We ran rev-vdW-DF2 on the band of the rock of CH2 bonded to two C (mixed with the bend of CH bonded to two C and Ir; the higher in wavenumber of 2 such; one mode per cell) at the reacting site after the step O-H* + Ir(MeCp)(chd) → O-Ir(chd)* + MeCpH (chd = 1,3-cyclohexadiene) on SiO$_2$(101) (α-cristobalite, 4.9 single silanols/nm²) (slab model with a cell area of 1.6 nm²) (remark: not checked against measurements; the product may have lower forms) and found that its infrared intensity (per cell, field normal to the surface) is 0.4 km/mol.